compound; symmetry; system; method; result
Sn₄C₃Ge; P3m1; -3.6% biaxial strain parallel to (11-20); LDA; "density of states within about 0.2 eV of the Fermi energy 0.112 states/eV per atom; E_strained − E_unstrained 31.06 meV/atom; mean in-plane stress σ∥ (positive = tensile) -7.892 GPa"
PdCu3; Pmmm; on the lattice of PdNi3; GGA-PBE; "density of states within about 0.2 eV of the Fermi energy 0.322 states/eV per atom; mean Fermi speed 7.756 10⁵ m/s"